Computed values

rhombohedral Ga7Se10 (R32) was studied in DFT-HSE06, where its calculated VBM–CBM gap equals 2.55 eV.

cubic Sc2Sr3Si3O12 (Ia-3d) was studied in DFT-r2SCAN, where its bulk modulus equals 140 GPa.

a cubic Co2MnTa(110) slab (Fm-3m) was studied in DFT-r2SCAN, where its vacuum work function equals 4.73 eV.

Within r²SCAN+rVV10, tetragonal Zn11Se10Cl2 (P-4m2) is found to have a formation enthalpy of -0.90 eV/atom.